Simulation summary

Crystal, Symmetry, System, Method, Result
AlSe3Y, Cmc2_1, 300 K, r2SCAN+rVV10, v_median of heat carriers along the axis of largest κ 1.8 km/s; median relaxation time of heat-carrying phonons along the highest-κ direction 19 ps
GeAs, R3m, at 300 K, r2SCAN+rVV10, v_median of heat carriers along the axis of largest κ 2.0 km/s; median relaxation time of heat-carrying phonons along the highest-κ direction 54 ps
CrS2, R3m, 600 K, r2SCAN+rVV10, v_median of heat carriers along the axis of largest κ 3.1 km/s; median relaxation time of heat-carrying phonons along the highest-κ direction 7.8 ps
AsO5Sb, P2_12_12_1, 600 K, r²SCAN, v_median of heat carriers along the axis of largest κ 2.4 km/s; median relaxation time of heat-carrying phonons along the highest-κ direction 7.4 ps
As4CsIO6, P6/mmm, 600 K, r2SCAN+rVV10, v_median of heat carriers along the axis of largest κ 2.4 km/s; median relaxation time of heat-carrying phonons along the highest-κ direction 1.8 ps
FGeO3P, P2_1/c, 300 K, r2SCAN+rVV10, v_median of heat carriers along the axis of smallest κ 1.5 km/s; median lifetime of the phonons responsible for heat conduction along the hardest heat-flow direction 7.5 ps
MgCo3MnO8, C2, at 300 K, r2SCAN+U, v_median of heat carriers along the axis of largest κ 4.3 km/s; median relaxation time of heat-carrying phonons along the highest-κ direction 8.8 ps
O2SbTl, C2/c, 300 K, r2SCAN+rVV10, v_median of heat carriers along the axis of smallest κ 0.97 km/s; median lifetime of the phonons responsible for heat conduction along the hardest heat-flow direction 17 ps
Ce3AgSiS7, P63, at 300 K, r²SCAN, v_median of heat carriers along the axis of smallest κ 1.7 km/s; median lifetime of the phonons responsible for heat conduction along the hardest heat-flow direction 15 ps
BiSeTe, C2/m, 600 K, r2SCAN+rVV10, v_median of heat carriers along the axis of smallest κ 1.1 km/s; median lifetime of the phonons responsible for heat conduction along the hardest heat-flow direction 8.8 ps
GeMgO8P2, C2/m, 300 K, r²SCAN, v_median of heat carriers along the axis of smallest κ 2.1 km/s; median lifetime of the phonons responsible for heat conduction along the hardest heat-flow direction 4.9 ps
Cu2MoSe4, I-42m, 300 K, r2SCAN+rVV10, v_median of heat carriers along the axis of smallest κ 1.1 km/s; median lifetime of the phonons responsible for heat conduction along the hardest heat-flow direction 46 ps
Au2O3, Fdd2, 600 K, r²SCAN, v_median of heat carriers along the axis of largest κ 1.8 km/s; median relaxation time of heat-carrying phonons along the highest-κ direction 22 ps
Cl2Cu3O4Sr2, I4/mmm, 300 K, r²SCAN, v_median of heat carriers along the axis of smallest κ 1.5 km/s; median lifetime of the phonons responsible for heat conduction along the hardest heat-flow direction 17 ps
SrB2O4, P21/c, at 300 K, r²SCAN, v_median of heat carriers along the axis of smallest κ 2.1 km/s; median lifetime of the phonons responsible for heat conduction along the hardest heat-flow direction 15 ps
Cu2HgIn2S5, Cm, at 300 K, r²SCAN, v_median of heat carriers along the axis of largest κ 1.3 km/s; median relaxation time of heat-carrying phonons along the highest-κ direction 6.4 ps
BiKMn, P4/nmm, 300 K, r2SCAN+rVV10, v_median of heat carriers along the axis of largest κ 1.2 km/s; median relaxation time of heat-carrying phonons along the highest-κ direction 26 ps
CaNb2O6, C2/m, 300 K, r²SCAN, v_median of heat carriers along the axis of largest κ 2.7 km/s; median relaxation time of heat-carrying phonons along the highest-κ direction 5.2 ps
CaO2Tl2, R-3m, 300 K, r2SCAN+rVV10, v_median of heat carriers along the axis of smallest κ 1.0 km/s; median lifetime of the phonons responsible for heat conduction along the hardest heat-flow direction 42 ps
MoSe2Te6W3, P-6m2, 600 K, r2SCAN+rVV10, v_median of heat carriers along the axis of largest κ 1.9 km/s; median relaxation time of heat-carrying phonons along the highest-κ direction 24 ps
SrZrSe3, Pnma, at 300 K, r2SCAN+rVV10, v_median of heat carriers along the axis of smallest κ 1.5 km/s; median lifetime of the phonons responsible for heat conduction along the hardest heat-flow direction 7.1 ps
Bi2STe2, P2_1/m, 300 K, r2SCAN+rVV10, v_median of heat carriers along the axis of largest κ 1.1 km/s; median relaxation time of heat-carrying phonons along the highest-κ direction 2.3 ps
RbCr3S3, P63/m, at 600 K, r²SCAN, v_median of heat carriers along the axis of largest κ 2.1 km/s; median relaxation time of heat-carrying phonons along the highest-κ direction 1.6 ps
Ca5Ge2P6, Pbam, 300 K, r²SCAN, v_median of heat carriers along the axis of largest κ 2.1 km/s; median relaxation time of heat-carrying phonons along the highest-κ direction 5.1 ps